Calculated properties

1. polar orthorhombic HfO$_{2}$ (space group Pca2_1) with 6.25% of the cations replaced by La and 6.25% by Ta, (001)-oriented film at +2% epitaxial strain, biaxial, one Hf$_{28}$La$_{2}$Ta$_{2}$O$_{64}$ special quasirandom structure, uniform switching in which polar layers become spacers and vice versa: r2SCAN+rVV10 mean anion–cation relative displacement 0.507 Å, effective charge per anion over the polarisation reversal path -1.87 e